r2SCAN predicts that Au1 In1 Pd2 [Pmma] has a CIELAB lightness of 80, a CIELAB a* (+ red, − green) of -3, a CIELAB b* of 5 and a chroma C* of 5.

r²SCAN+rVV10 gives Bi1 Sn3 Te4 [R-3m] a CIELAB lightness of 89, a CIELAB a* (+ red, − green) of 3, a CIELAB b* of -1 and a chroma C* of 3.

r2SCAN gives B1 Nb1 Ru1 [Pmma] a CIELAB lightness of 80, a CIELAB a* (+ red, − green) of 1, a CIELAB b* of 0.00 and a chroma C* of 1.

r2SCAN gives Ga1 La2 Zn2 [C2/m] a CIELAB lightness of 81, a CIELAB a* (+ red, − green) of -1, a CIELAB b* of 1 and a chroma C* of 2.